First-principles data

* ordered GaP₀.₄Sb₀.₆ (Imm2), (010) surface plane, slab thickness = 10.3 Å: HLE16 electron affinity 4.9 eV
* Te (P2₁2₁2₁), (010) surface plane, slab thickness = 12.7 Å: WC electron affinity 4.3 eV; vs measured: Te (P3121): electron affinity = 4.44 eV (298 K)
* ordered Cd₀.₅Zn₀.₅Se₀.₇₅Te₀.₂₅ (R3m), (112̄0) surface plane, slab thickness = 10.5 Å: vdW-DF3-opt2 electron affinity 4.5 eV
* Lu₂O₇Zr₂ (C2/m), (110) surface plane, slab thickness = 10.9 Å: DFT (PBEsol) electron affinity 3.1 eV
* BiCuP₂Se₆ (R3̄), 2D slab, 1-layer slab: vdW-DF-cx (remark: doubtful) electron affinity 4.3 eV
* KNO₂ (P2₁/c), (010) surface plane, slab thickness = 4.8 Å: r2SCAN meta-GGA electron affinity 2.2 eV
* Hf₃Se₄Te₂ (C2/m), 2D slab, 1-layer slab: optB88-vdW electron affinity 5.0 eV
* ZrBrCl (P21/m), sheet, 1 layer: DFT-LDA electron affinity 4.2 eV
* AgAs₂AuBa₂ (P6̄m2), (112̄0) surface plane, slab thickness = 9.1 Å: DFT (PBEsol) electron affinity 3.0 eV
* Cs2ZnSnTe4 (I-42m), (100) surface, 18.0 Å film: DFT (PBEsol) electron affinity 4.1 eV
* CdHg2S3 (I-4m2), (100) surface, 8.3 Å film: DFT (PBEsol) electron affinity 4.7 eV
* ordered NaIn₀.₅Ga₀.₅Se₂ (I4̄), (100) surface plane, slab thickness = 13.4 Å: BEEF-vdW electron affinity 4.3 eV
* CsO3Br (R3m), (11-20) surface, 12.9 Å film: HISS+SOC electron affinity 1.2 eV
* Cl₆Cu₂Te (R3̄), 2D slab, 1-layer slab: HSE06+D3 electron affinity 4.0 eV
* SrS3 (Aea2), (010) surface, 4.0 Å film: DFT-LDA electron affinity 3.4 eV
* As₃B₅Sb₂ (C2), (100) surface plane, slab thickness = 7.8 Å: HSE06 hybrid DFT electron affinity 4.8 eV
* CuInMgTe₃ (Cm), (010) surface plane, slab thickness = 8.9 Å: DFT (PBEsol) electron affinity 3.8 eV
* ordered Sr₀.₅Ca₀.₅TiO₃ (I4̄2m), (100) surface plane, slab thickness = 10.8 Å: HSE06 hybrid DFT electron affinity 3.2 eV
* CuC₂NH₂Br, Te_Br in a sheet, 16.7% Te doping: r2SCAN meta-GGA (remark: doubtful) electron affinity 4.2 eV
* GeNiY₂ (P2₁/m), (010) surface plane, slab thickness = 4.1 Å: HSE06 hybrid DFT (remark: doubtful: this k-mesh is coarse for a metal) electron affinity 2.7 eV
* Cu₂O₂Se₂Sr₂Zn (I4/mmm), (100) surface plane, slab thickness = 8.1 Å: DFT-LDA electron affinity 3.4 eV
* H₆IrLiRb₂ (P3̄m1), (112̄0) surface plane, slab thickness = 5.9 Å: DFT (PBEsol) electron affinity 1.4 eV
* Se₂Si (P4̄m2), 2D slab, 1-layer slab: HSE06+D3 electron affinity 3.4 eV
* H₄KMgRb (I4mm), (100) surface plane, slab thickness = 10.1 Å: DFT (PBEsol) electron affinity 0.9 eV